Computed values

With r2SCAN meta-GGA, we obtain for a molybdenum dopant on a chromium site in Ba2CrO6Zr (Fm-3m, #225) (1 out of 4) an average DOS within approximately ±0.4 eV of the Fermi level of 0.191 states/eV per atom, a spin polarization near EF of 99.74 %, a total spin magnetic moment of the cell of 8 μB and a maximum local spin moment of 2.310 μB.